Calculated properties

formula; case; functional; remark; segregation energy from a substitutional site in bulk Cu (negative if bound) [eV]
Te at the Σ5 (310)[001] symmetric tilt grain boundary in fcc Cu; substituting for Cu 1.1 Å from the boundary plane, one solute atom per 0.81 nm²; r2SCAN; this method missed its lab check; -0.90